{"formula": "wurtzite-type ZnO containing Zr at 2.08% of cation sites and charge-balancing cation vacancies at 2.08% of cation sites", "case": "stress-free, one quasi-random Zn46ZrO48 cell, lowest unconstrained path found for polarization reversal in 48 formula units", "xc": "r2SCAN+rVV10", "transition-state cell volume normalized per cation site [Å3]": 23.97, "c/a ratio at the transition state": 1.586, "theoretical E_gap (at the transition state) [eV]": 1.1}
{"formula": "Li-Ga co-doped wurtzite ZnO with 16.7% Li and 16.7% Ga on the cation sites", "case": "stress-free, one quasi-random Zn32Li8Ga8O48 cell, lowest unconstrained path found for polarization reversal in 48 formula units", "xc": "r2SCAN+rVV10", "remark": "not checked against measurements", "ΔEsw (switching barrier) [meV per formula unit]": 53.6}
{"formula": "pristine molybdenum (110) substrate", "case": "Co atom (bonded to 3 C and N, and to 3 Mo of the surface) of intact adsorbed Co(CO)3(NO), coverage 0.89 per nm²", "xc": "r2SCAN ΔSCF on r2SCAN+rVV10 geometries", "remark": "its lab check passed, but had no case like this; its calibration, in a metal, may not carry over; less sure for a transition metal in a compound", "binding energy of the Co 2p3/2 photoemission line (zero at the Fermi level, calibrated using one measured line) [eV]": 779.21}
{"formula": "N2O adsorbed on amorphous HfO2 with 6.7 F per nm²", "case": "coverage 0.84 per nm², intact", "xc": "r2SCAN+rVV10", "remark": "one small patch, and a learned potential made the glass; the surface is metastable, as it has a lower form", "shortest bond from adsorbate O to surface Hf [Å]": 2.43, "largest N-O bond length change upon adsorption [Å]": 0.015, "largest Δr(N–N) upon adsorption [Å]": -0.010}
{"formula": "gas-phase silylation Cu(hfac)(cod) + SiH4 → Cu(SiH3)(cod) + Hhfac", "case": "Hhfac: hexafluoroacetylacetone (enol), cod: 1,5-cyclooctadiene, hfac: hexafluoroacetylacetonate", "xc": "ωB97M-V//ωB97X-D3(BJ)", "Eckart κ(T) for the highest transition state at T = 100 °C": 1, "Eckart κ(T) for the highest transition state at T = 200 °C": 1, "Eckart κ(T) for the highest transition state at T = 300 °C": 1, "Eckart κ(T) for the highest transition state at T = 400 °C": 1}
{"formula": "isolated In adatom on H-terminated Ge(100)-(2×1) (one H per dimer atom)", "xc": "transition-state theory on rev-vdW-DF2 with r2SCAN+rVV10's prefactor", "remark": "the same calculation in r2SCAN+rVV10 missed its lab check on barriers", "single-path hopping rate in the second most favorable direction at 25 °C [s⁻¹]": 300000, "single-path hopping rate in the second most favorable direction at 100 °C [s⁻¹]": 5.9e+06, "single-path hopping rate in the second most favorable direction at 250 °C [s⁻¹]": 1.8e+08, "single-path hopping rate in the second most favorable direction at 400 °C [s⁻¹]": 1.1e+09}
{"formula": "amorphous ternary oxide containing indium and zinc in a mole ratio of 1 to 2", "case": "O atom (bonded to 2 In and 2 Zn; to 1 In and 3 Zn without the defect; 3.59 Å from the defect) at interstitial H (charge -1; as a hydroxyl; nearest metals Zn at 2.5 Å, Zn at 2.6 Å, Zn at 2.7 Å, Zn at 2.8 Å and Zn at 2.9 Å)", "xc": "HSE06 on r2SCAN geometries", "remark": "such values missed their lab check; a learned potential made the glass; it may ionize in a larger cell; metals trap two of the electrons, and in HSE06 such forms are almost never as stable as charge +1; includes a lasting rearrangement of the glass", "nuclear quadrupole coupling constant C_Q of ¹⁷O [MHz]": 1.47}
{"formula": "gaseous TaCl2(NMe2)", "case": "name: dichloro(dimethylamido)tantalum", "xc": "G0W0@ωB97X-D3(BJ)//ωB97X-D3(BJ)", "remark": "not checked against measurements; a ground state's spin is unsure; spin-contaminated", "binding energy of occupied level 1, counted from the highest, with levels of like energy grouped [eV]": 6.5, "binding energy of occupied level 2, counted from the highest, with levels of like energy grouped [eV]": 9.8, "binding energy of occupied level 3, counted from the highest, with levels of like energy grouped [eV]": 11.9, "binding energy of occupied level 4, counted from the highest, with levels of like energy grouped [eV]": 12.0, "binding energy of occupied level 5, counted from the highest, with levels of like energy grouped [eV]": 12.2, "binding energy of occupied level 6, counted from the highest, with levels of like energy grouped [eV]": 12.9}